First-principles data

Ca4 Hf3 Ni1 O12 in P$\bar{1}$
functional: r2SCAN+U
formation enthalpy: -3.22 eV atom⁻¹

Mn4 Pd1 in Immm
functional: r2SCAN
formation enthalpy: -0.21 eV atom⁻¹

Al4 Au3 Pd3 Zn2 in P4/mmm
functional: r2SCAN
formation enthalpy: -0.54 eV atom⁻¹

C5 Ti6 in P3$_{1}$12
functional: r2SCAN
formation enthalpy: -0.98 eV atom⁻¹